* splitting of surface-bound SiH into hydrogen and silicon adatoms on the (111) face of rhodium already carrying 7.9 CO per square nanometer, 1.01 nm² cell: rev-vdW-DF2 (remark: not checked against measurements) reaction energy (each species adsorbed separately) 0.14 eV
* GaN, layered hexagonal, buckling suppressed by constraint, Y dopant on 16.7% of cation sites, clamped to the wurtzite phase's (0001) plane at -3% biaxial strain, one quasi-random Ga40Y8N48 cell: r2SCAN+rVV10 volume per cation site 25.38 Å³, c/a ratio 1.813, mean in-plane stress (positive if tensile) -14.1 GPa
* a-InGaZnO (In:Ga:Zn = 2:1:1), In atom (neighbours O at 2.14, 2.14, 2.24, 2.27, 2.32 and 2.56 Å; nearest metal Ga at 3.10 Å; 1.98 Å from the defect) at an O vacancy (charge +2; the missing O was bonded to 1 In and 2 Ga; nearest metals In at 2.0 Å, Ga at 2.6 Å, Ga at 2.7 Å, Zn at 3.1 Å and Zn at 3.3 Å): HSE06 ΔSCF on r2SCAN geometries (remark: not checked against measurements; a learned potential made the glass; without the cell's charged background, about 0.2 eV higher per unit of positive charge) core-level In 3d binding-energy shift (relative to its element's mean in the defect-free film) 0.74 eV
* Al(CH3CH(CH2)CH3)3 adsorbed on Al-terminated RuAl(100) precovered with 14.9 Al per nm², 1.61 nm² cell: RPBE//rev-vdW-DF2 (remark: the same calculation in rev-vdW-DF2 missed its lab check on clean surfaces; an adsorbed state may be short-lived; the layer is metastable) adsorption energy (negative if bound) 0.44 eV
* reaction AlCpCl2* → AlCl2* + (Cp)* on Al/Rh-terminated RhAl(110): optB88-vdW//rev-vdW-DF2 (remark: this method puts whole depositions too far uphill) reaction energy (each species adsorbed separately) 0.01 eV
* C2H4⁺ + WCl5 + 2e⁻ fragmentation channel of gas-phase WCl5(C2H4) under electron impact: B2GP-PLYP-D3(BJ)//ωB97X-D3(BJ) (remark: not checked against measurements) thermochemical threshold energy at 0 K 10.68 eV
* Ta2N (tantalum heminitride) (space group P-31m), Ag dopant on a Ta site: r2SCAN meta-GGA Bader charge of Ag -0.23 e, magnetic moment of Ag 0.0 μB, relaxation volume 2.6 Å³, shortest Ag-N distance 2.35 Å, shortest Ag-Ta distance 2.81 Å
* isolated neutral Tc–Ta atom pair, lowest electronic state found, head-on collision, by centre-of-mass energy: scalar-relativistic PBE0 (remark: not checked against measurements; lacks spin-orbit coupling, which matters here) distance of closest approach (at 1 eV) 1.621 Å, distance of closest approach (at 3 eV) 1.579 Å, distance of closest approach (at 10 eV) 1.486 Å, distance of closest approach (at 30 eV) 1.344 Å, distance of closest approach (at 100 eV) 1.139 Å
* a-InGaZnO4, O atom (bonded to 1 In, 1 Ga and 1 Zn; 3.22 Å from the defect) at interstitial H (charge +1; as a hydroxyl; nearest metals In at 2.6 Å, In at 2.6 Å, In at 2.8 Å, Ga at 3.3 Å and In at 3.3 Å): r2SCAN meta-GGA (remark: such values missed their lab check; a learned potential made the glass) quadrupole coupling C_Q of ¹⁷O 4.41 MHz, field-gradient asymmetry η 0.42
* a-InGaO (In:Ga = 1:1), Ga atom (neighbours O at 1.83, 1.84 and 1.92 Å; nearest metal Ga at 3.22 Å; 1.9 Å from the defect) with the most spin in its sphere at an O vacancy (charge +1; the missing O was bonded to 3 Ga; nearest metals Ga at 1.9 Å, Ga at 2.2 Å, Ga at 2.2 Å, Ga at 3.3 Å and In at 3.3 Å): r2SCAN meta-GGA (remark: not checked against measurements; a learned potential made the glass; it may ionize in a larger cell; this method's Ga and In couplings were 30 to 70% too small in two measured radicals; the isotropic part lacks core polarization; this form is never the stable one in HSE06) isotropic ⁶⁹Ga hyperfine coupling 1859 MHz, principal ⁶⁹Ga hyperfine value (smallest in size) 1803 MHz, principal ⁶⁹Ga hyperfine value (middle in size) 1806 MHz, principal ⁶⁹Ga hyperfine value (largest in size) 1968 MHz
* amorphous MoO3 surface bearing 4.1 OH groups per square nanometer, a model of the native oxide on Mo metal, reaction Ru(dmbd)(CO)3 → Ru(dmbd)(CO)2* + CO (Ru(dmbd)(CO)3 = tricarbonyl(2,3-dimethylbutadiene)ruthenium), 1.46 nm² cell: optB88-vdW//r2SCAN+rVV10 (remark: not checked against measurements; one patch of a glass that a learned potential made) reaction energy (from the separated reactants to the adsorbed products) -0.40 eV, reaction energy (from the separated reactants to the separated products) -0.16 eV, desorption energy of the gaseous product 0.25 eV
* SiH2Cl2 on the bare aluminum (111) surface, coverage 0.91 per nm², intact: r2SCAN+rVV10 (remark: this method missed its lab check; partly dissociated, with a bond stretched by over 18%; at best metastable, as a reacted form is lower in r2SCAN+rVV10) adsorption energy (negative if bound) -0.71 eV
* SiH3F_ad → SiH3_ad + F_ad on IrSi (011) (Si-terminated, axes b < a < c): RPBE//rev-vdW-DF2 (remark: not checked against measurements) reaction energy (each species adsorbed separately) -1.50 eV
* wurtzite GaN with 25% Ca and 25% Ge on the cation sublattice, stress-free, one quasi-random Ga24Ca12Ge12N48 cell: HSE06 hybrid DFT (remark: not checked against measurements) longitudinal sound speed along c at open circuit 7.13 km/s
* CaRhSn2 (space group Cmcm), r2SCAN structure, axes a < c < b: HSE06 + Boltzmann transport with a constant mean free path (remark: the same calculation in r2SCAN missed its lab check; a component's sign depends on the scattering that is assumed) ordinary weak-field Hall coefficient at 295 K (negative if electron-like) (field along a) 0.324 ×10⁻¹⁰ m³/C, ordinary weak-field Hall coefficient at 295 K (negative if electron-like) (field along b) 6.07 ×10⁻¹⁰ m³/C, ordinary weak-field Hall coefficient at 295 K (negative if electron-like) (field along c) 2.52 ×10⁻¹⁰ m³/C, ordinary weak-field Hall coefficient at 295 K (negative if electron-like) (averaged over directions) 2.97 ×10⁻¹⁰ m³/C
* reaction in which Br2 in water oxidizes the germanium–silicon bond of the SiGe model cluster Ge(SiH3)(OH)2-SiH3, 3 further explicit waters, etchant at 1 mol/L, one-step oxidation: ωB97M-V/C-PCM//B3LYP-D4 (remark: this method missed its lab check; the change with temperature is unreliable; ωB97M-V's barriers for Ge and SiGe are far above those from measured etch rates) log10 of the Eyring rate per bond in s⁻¹ (80 °C, 1 mol/L of etchant) -1.8